Q: What does DFT (PBEsol) give for the (010) surface of TiVS2 (Pmc21) (11.6 Å film)?
A: The DOS near EF (about ±0.2 eV) is 0.662 states/eV per atom.

Q: What does DFT (PBEsol) give for the WMoB4(11-20) surface (#160) (4.5 Å thick)?
A: The DOS near EF (about ±0.2 eV) is 0.255 states/eV per atom.

Q: What does DFT (PBE) give for the Ta2VC3(010) surface (#15) (4.6 Å thick)?
A: The DOS near EF (about ±0.2 eV) is 0.545 states/eV per atom.

Q: What does r2SCAN+SOC give for an ultrathin sheet of NbWSe4 (#8) (1-layer slab)?
A: The DOS near EF (about ±0.2 eV) is 0.521 states/eV per atom.

Task: estimate the DFT (PBE) result for a thin film exposing the (010) face of InSn (~10 Å slab cut parallel to {110} of the cubic parent structure, with Al occupying the outermost In sites) (remark: doubtful).
Answer: DOS near EF (about ±0.2 eV) 0.458 states/eV per atom

Task: estimate the DFT (PBE) result for the CoAg(10-10) surface (#166) (3.9 Å thick).
Answer: DOS near EF (about ±0.2 eV) 1.627 states/eV per atom, DOS spin polarization near EF -80.34 % and maximum atom-resolved spin moment 1.932 μB

Q: What does WC give for a thin film exposing the (001) face of LaSe (with a thickness of about 9 Å)?
A: The DOS near EF (about ±0.2 eV) is 0.483 states/eV per atom.

Task: estimate the RPBE+D3 result for the Ga2PSb(11-20) surface (#166) (7.4 Å thick).
Answer: DOS near EF (about ±0.2 eV) 0.391 states/eV per atom

Q: What does DFT (PBEsol) give for ThCr2Si2-type CeNi2As2 (remark: doubtful)?
A: The DOS near EF (about ±0.2 eV) is 1.263 states/eV per atom and the DOS spin polarization near EF is 27.39 %.

Q: What does DFT (PBE) give for the marcasite FeTe2(001) surface (#58) (7.8 Å thick) (remark: doubtful)?
A: The DOS near EF (about ±0.2 eV) is 0.938 states/eV per atom.

Task: estimate the PW91 result for the (110) surface of AuSn3 (P4/mmm) (8.4 Å film).
Answer: DOS near EF (about ±0.2 eV) 0.689 states/eV per atom

Q: What does DFT-LDA give for an ultrathin sheet of WPI (#186) (1-layer slab)?
A: The DOS near EF (about ±0.2 eV) is 0.566 states/eV per atom.

Task: estimate the DFT (PBEsol) result for CeNi2GaAs (#107) (remark: doubtful).
Answer: DOS near EF (about ±0.2 eV) 1.301 states/eV per atom

Task: estimate the PW91 result for the YCu(110) surface (#221) (9.7 Å thick).
Answer: DOS near EF (about ±0.2 eV) 0.833 states/eV per atom

Task: estimate the DFT (PBE) result for the C40 TaSi2(0001) surface (4.4 Å thick).
Answer: DOS near EF (about ±0.2 eV) 0.576 states/eV per atom

Task: estimate the DFT (PBEsol) result for the (100) surface of MoSiO4 (Cmmm) (9.5 Å film).
Answer: DOS near EF (about ±0.2 eV) 0.211 states/eV per atom

Q: What does r2SCAN meta-GGA give for the HfZrN2(010) surface (#12) (6.5 Å thick)?
A: The DOS near EF (about ±0.2 eV) is 0.426 states/eV per atom.

Q: What does r2SCAN+SOC give for the ThGeTe(100) surface (#139) (6.3 Å thick) (remark: doubtful)?
A: The DOS near EF (about ±0.2 eV) is 0.461 states/eV per atom.

Task: estimate the DFT (PBE) result for TiAl (#164).
Answer: DOS near EF (about ±0.2 eV) 0.768 states/eV per atom and avg. Fermi velocity vF 3.677 10⁵ m/s

Task: estimate the DFT (PBE) result for the CaGe2(11-20) surface (#186) (6.0 Å thick).
Answer: DOS near EF (about ±0.2 eV) 0.418 states/eV per atom

Q: What does DFT-LDA give for the WMo(010) surface (#65) (13.4 Å thick)?
A: The DOS near EF (about ±0.2 eV) is 0.704 states/eV per atom.

Task: estimate the r2SCAN meta-GGA result for LiAuSn2 (#164).
Answer: DOS near EF (about ±0.2 eV) 0.334 states/eV per atom and avg. Fermi velocity vF 10.41 10⁵ m/s

Task: estimate the r2SCAN+D3(BJ) result for HfSnSe4 (#10).
Answer: DOS near EF (about ±0.2 eV) 0.158 states/eV per atom

Task: estimate the r2SCAN+D3(BJ) result for an ultrathin sheet of NbW3S4Se4 (#8) (layer count 2).
Answer: DOS near EF (about ±0.2 eV) 0.333 states/eV per atom

Task: estimate the DFT (PBE) result for the Zr2CAl MAX phase(10-10) surface (#194) (11.4 Å thick).
Answer: DOS near EF (about ±0.2 eV) 0.605 states/eV per atom

Q: What does DFT (PBE) give for the (010) surface of ZrSn2 (Fddd) (4.8 Å film)?
A: The DOS near EF (about ±0.2 eV) is 0.759 states/eV per atom.

Task: estimate the DFT-LDA result for the (110) surface of NiCuAl2 (P4/mmm) (4.1 Å film).
Answer: DOS near EF (about ±0.2 eV) 0.348 states/eV per atom

Q: What does DFT (PBE) give for the HfTiN2(110) surface (#123) (6.6 Å thick)?
A: The DOS near EF (about ±0.2 eV) is 0.430 states/eV per atom.

Task: estimate the DFT (PBEsol) result for the HfTiN(010) surface (#65) (7.5 Å thick).
Answer: DOS near EF (about ±0.2 eV) 0.934 states/eV per atom

Q: What does MS2 give for the Ta3Ge4Si2(001) surface (#5) (20.0 Å thick)?
A: The DOS near EF (about ±0.2 eV) is 0.532 states/eV per atom.

Q: What does DFT (PBE) give for the HfTiSi2(010) surface (#26) (5.1 Å thick)?
A: The DOS near EF (about ±0.2 eV) is 1.122 states/eV per atom.

Task: estimate the r2SCAN+rVV10 result for an ultrathin sheet of TaWMo2S8 (#8) (1-layer slab).
Answer: DOS near EF (about ±0.2 eV) 0.239 states/eV per atom